Computed values

| crystal | symmetry | method | result |
|---|---|---|---|
| LaAgGa2 | Cmcm, #63 | r2SCAN meta-GGA | intraband plasma frequency 3.26 eV; Fermi velocity vF (rms) 4.20 ×10⁵ m/s; product of electrical resistivity ρ and carrier mean free path λ 23.3 ×10⁻¹⁶ Ω m²; minimum plasma frequency 2.64 eV; maximum plasma frequency 3.89 eV; figure of merit ρλ along the optimal transport axis 19.5 ×10⁻¹⁶ Ω m² |
| CsLaSiSe4 | P2_1, #4 | r²SCAN+rVV10 | ΔE(VB1–VB2) 0.05 eV |